Simulation summary

| formula | symmetry | functional | result |
|---|---|---|---|
| SrCo₄In₂Ge₄ | I-42m, no. 121 | r²SCAN | elastic constant (C11) 228 GPa; elastic constant (C12) 42.6 GPa; elastic constant (C13) 81.5 GPa; elastic constant (C33) 212 GPa; elastic constant (C44) 89.4 GPa; elastic constant (C66) 68.1 GPa |
| Sr2NiAgN | P4/mmm | r²SCAN | unscreened plasma energy of free electrons 3.63 eV; least unscreened plasma energy over polarisations 2.75 eV; lowest plasmon 9.57 eV; sunlight absorbed by an opaque piece 52 %; daylight through a 10 nm film 41 %; width of hyperbolic range 0.00 eV |